Simulation summary

According to r2SCAN meta-GGA, O interstitial near the amorphous HfO2/amorphous Al2O3 interface (z = 5.8 Å into a-HfO2 (z = 0 at interface 1), bonding neighbors: q = +2, 3 Hf + 1 O, and q = -2, 4 Hf) (remark: one site in one model; the glass itself may hold the carrier; the same calculation in HSE06 missed its lab check) has an ε(+2/0) − E_VBM, a-HfO2 of 0.25 eV.

According to HISS, Nb-on-Hf substitutional defect near the amorphous HfO2/amorphous SiO2 heterointerface (distance to interface 2 = 0.2 Å, in a-HfO2, O coordination number 7) (remark: one site in one model; the same calculation in HSE06 missed its lab check) has an ε(+1/0) − E_VBM, a-HfO2 of 3.42 eV.